HSE06@PBE predicts that orthorhombic Si₂GeO₆ (C222, #21) has a calculated band gap of 6.4 eV.
rev-vdW-DF2 predicts that a neutral Mo vacancy (site 1 of 3) in Mo2SeTe3 (P-6m2) (36-atom cell, from the pure elements) has a formation enthalpy of 3.2 eV.